DFT results

formula, symmetry, functional, remark, result
Hf3Rh2CuGaAl2, Amm2, r2SCAN, "metallic, and in good metals electrons carry most of the heat", bulk modulus divided by modulus of rigidity 2.06; longitudinal sound velocity 5.05 km/s; transverse sound velocity 2.74 km/s; Debye sound velocity vD 3.06 km/s; Debye temperature TD 357 K; minimum lattice contribution to the thermal conductivity 0.90 W/m·K
Sr2RhRuO6, C2/m, r2SCAN, -, calculated lowest direct bandgap 0.49 eV